Simulation summary

crystal	system	functional	remark	net charge on the attacked Ti by Bader partitioning [e]	AIM charge on the departing oxygen atom [e]	Bader charge on the O atom of the molecule [e]	AIM charge on the hydrogen atom being transferred [e]
amorphous TiSi2O6	reaction Ti-O + H2O → Ti-OH + H-O of one molecule with one Ti-O bond, at one 1.8 Å bond picked as typical, with the attacked Ti bonded to 5 O, and the leaving O to 1 Si and 1 Ti at an angle of 123° to the bond, in the product	r²SCAN+rVV10	a learned potential made the glass; other bonds change too; the attacked bond doesn't fully break	2.32	-1.47	-1.25	0.67